* Mo(110)/w-Al0.67Sc0.33N(0001)/Mo(110) capacitor in short circuit, 8 cation planes thick, ordered alloy with zigzag chains of the rarer cation, bcc Mo strained to fit the film, single domain, with Ti in place of the metal of the electrode's first plane at its top interface, polarized away from the top interface: r2SCAN+rVV10 (remark: the same calculation in HSE06 missed its lab check) Schottky barrier for electrons ΦBn (P away from the contact) 0.49 eV, Φn (P pointing toward the interface) 1.48 eV, p-type Schottky barrier with polarisation pointing away from the interface 2.88 eV, p-type Schottky barrier with polarisation pointing towards the interface 1.90 eV
* a shorted capacitor of polar (Pca21) Hf0.5Zr0.5O2 (001) between Ti-ended TiN(111) electrodes, 8 cation planes thick, ordered alloy, rock-salt TiN strained to fit the film, abrupt single-domain model, polarization counted from cubic fluorite, with Nb in place of the metal of the electrode's first plane at its top interface, polarized toward the top interface: spin-polarized r2SCAN+rVV10 on geometries relaxed without spin (remark: the same calculation in HSE06 missed its lab check) Schottky barrier for electrons ΦBn (P away from the contact) 1.00 eV, Φn (P pointing toward the interface) 1.83 eV, p-type Schottky barrier with polarisation pointing away from the interface 3.63 eV, p-type Schottky barrier with polarisation pointing towards the interface 2.79 eV
* shorted capacitor of tetragonal (P42/nmc) Hf0.5Zr0.5O2 (100) between O-ended RuO2(100) electrodes, 8 cation planes thick, ordered alloy, clamped to the polar phase's lattice, pseudocubic indices, fourfold axis in the plane along the polar phase's long axis, rutile RuO2 strained to fit the film, abrupt single-domain model: PBEsol with a finer k-mesh on r2SCAN+rVV10 geometries (remark: the same calculation in HSE06 missed its lab check; an electrode reconstructed) conduction band offset from the electrode Fermi level, mean of both interfaces 2.46 eV, mean Schottky barrier for holes at the two interfaces 1.75 eV
* slab of Pca2_1 Hf0.5Zr0.5O2(111) in contact on both sides with the (111) surface of short-circuited platinum electrodes, 6 cation planes thick, ordered alloy, fcc Pt strained to fit the film, abrupt single-domain model, polarization counted from cubic fluorite, with Y in place of all the outermost cations and 1/2 O removed for each outermost cation at its top interface, polarized away from the top interface: PBEsol with a finer k-mesh on r2SCAN+rVV10 geometries (remark: the same calculation in HSE06 missed its lab check) Schottky barrier for electrons ΦBn (P away from the contact) 3.04 eV, Φn (P pointing toward the interface) 2.14 eV, p-type Schottky barrier with polarisation pointing away from the interface 0.97 eV, p-type Schottky barrier with polarisation pointing towards the interface 1.86 eV
* a shorted capacitor of monoclinic (P21/c) Hf0.5Zr0.5O2 (001) between RuAl(110) electrodes, 8 cation planes thick, ordered alloy, clamped to the polar phase's lattice, twofold axis a along the polar phase's long axis, CsCl-type RuAl strained to fit the film, abrupt single-domain model: PBEsol with a finer k-mesh on r2SCAN+rVV10 geometries (remark: the same calculation in HSE06 missed its lab check) conduction band offset from the electrode Fermi level, mean of both interfaces 1.04 eV, mean Schottky barrier for holes at the two interfaces 2.76 eV
* a shorted capacitor of polar (Pca21) Hf0.5Zr0.5O2 (001) between Ta-ended TaN(111) electrodes, 8 cation planes thick, ordered alloy, rock-salt TaN strained to fit the film, abrupt single-domain model, polarization counted from cubic fluorite, with 1/2 O added and 1/2 H added for each outermost cation at its top interface, polarized toward the top interface: LDA on r2SCAN+rVV10 geometries (remark: the same calculation in HSE06 missed its lab check; an electrode reconstructed) Schottky barrier for electrons ΦBn (P away from the contact) 0.76 eV, Φn (P pointing toward the interface) 1.07 eV, p-type Schottky barrier with polarisation pointing away from the interface 3.22 eV, p-type Schottky barrier with polarisation pointing towards the interface 2.92 eV
* wurtzite Al0.75Y0.25N(0001) film sandwiched between Ta-terminated TaC(111) electrodes under short-circuit conditions, 8 cation planes thick, ordered alloy with zigzag chains of the rarer cation, rock-salt TaC strained to fit the film, abrupt single-domain model: LDA on r2SCAN+rVV10 geometries (remark: the same calculation in HSE06 missed its lab check; the electrode is strained by up to 6.2%) Schottky barrier for electrons ΦBn (P away from the contact) 0.70 eV, Φn (P pointing toward the interface) 0.95 eV, p-type Schottky barrier with polarisation pointing away from the interface 2.09 eV, p-type Schottky barrier with polarisation pointing towards the interface 1.84 eV
* a shorted capacitor of polar (Pca21) Hf0.5Zr0.5O2 (001) between W(110) electrodes, 8 cation planes thick, ordered alloy, bcc W strained to fit the film, abrupt single-domain model, polarization counted from cubic fluorite, with 1/2 O removed and 1/2 F added for each outermost cation at its top interface, polarized toward the top interface: PBEsol with a finer k-mesh on r2SCAN+rVV10 geometries (remark: the same calculation in HSE06 missed its lab check) Φn (P pointing toward the interface) 1.62 eV